Calculated properties

crystal & functional & remark & result \\
\hline
H in Pd with 1000 ppm vacancies at 130 °C & VASP (PBEsol) & - & migration barrier 0.318 eV; trap's binding energy 0.182 eV; log10 of the apparent Sieverts' constant in mol/(m³ Pa^½) 3.86; log10 of the permeability in mol/(m s Pa^½) -6.948 \\
H in Mo with 100 ppm of Rh impurities at 150 °C & our DFT code (LDA) & - & migration barrier 0.117 eV; trap's binding energy 0.271 eV; log10 of the apparent D in m²/s -8.642; log10 of the apparent Sieverts' constant in mol/(m³ Pa^½) -4.63 \\
hydrogen at 500 °C in tungsten with 100 vacancies per million lattice sites & VASP (PBEsol) & - & migration barrier 0.151 eV; trap's binding energy 1.34 eV; log10 of the apparent Sieverts' constant in mol/(m³ Pa^½) -0.539; log10 of the permeability in mol/(m s Pa^½) -13.96 \\
H in Cu with 100 ppm of Y impurities at 260 °C & VASP (PBEsol) & - & migration barrier 0.410 eV; trap's binding energy 0.0880 eV; log10 of the apparent D in m²/s -10.16 \\
deuterium in Cu doped with 3000 ppm Zr under +0.8 GPa at 195 °C & our DFT code (LDA) & positive pressure is hydrostatic tension & migration barrier 0.391 eV; trap's binding energy 0.110 eV; log10 of the apparent D in m²/s -10.72 \\
H in Cu with 10000 ppm Ti at 150 °C & PBE & - & migration barrier 0.355 eV; trap's binding energy 0.177 eV \\
hydrogen at 130 °C in copper with 2 vacancies per million lattice sites & VASP (PBEsol) & - & migration barrier 0.410 eV; trap's binding energy 0.283 eV; log10 of the apparent D in m²/s -11.48; log10 of the permeability in mol/(m s Pa^½) -15.18 \\
H in Cu with 220 ppm of Rh impurities at 100 °C & our DFT code (LDA) & - & migration barrier 0.406 eV; trap's binding energy 0.154 eV; log10 of the apparent D in m²/s -11.91; log10 of the permeability in mol/(m s Pa^½) -14.38 \\
H in Mo with 150 ppm Sc at 95 °C & PBE & - & migration barrier 0.119 eV; trap's binding energy 0.265 eV \\
H in Cu with 8 ppm of Sc impurities at 160 °C & VASP (PBEsol) & - & migration barrier 0.410 eV; trap's binding energy 0.0670 eV; log10 of the apparent D in m²/s -11.09; log10 of the permeability in mol/(m s Pa^½) -14.62 \\
H in Hf-doped W (200 ppm Hf, 280 °C, +0.8 GPa) & PBE & positive pressure is hydrostatic tension & migration barrier 0.158 eV; trap's binding energy 0.239 eV \\
H in Pd-doped Ir (100 ppm Pd, 480 °C, +0.4 GPa) & our DFT code (LDA) & positive pressure is hydrostatic tension & migration barrier 0.507 eV; trap's binding energy 0.193 eV; log10 of the apparent D in m²/s -10.02; log10 of the apparent Sieverts' constant in mol/(m³ Pa^½) -4.75 \\
H in Ir-doped Rh (2000 ppm Ir, 150 °C, −1.5 GPa) & VASP (PBEsol) & positive pressure is hydrostatic tension & migration barrier 0.566 eV; trap's binding energy -0.00733 eV; log10 of the apparent D in m²/s -13.05; log10 of the apparent Sieverts' constant in mol/(m³ Pa^½) -1.60 \\
H in Ti-doped Ir (50 ppm Ti, 600 °C, −1.5 GPa) & our DFT code (LDA) & positive pressure is hydrostatic tension & migration barrier 0.520 eV; trap's binding energy 0.133 eV; log10 of the apparent D in m²/s -9.660; log10 of the apparent Sieverts' constant in mol/(m³ Pa^½) -4.31 \\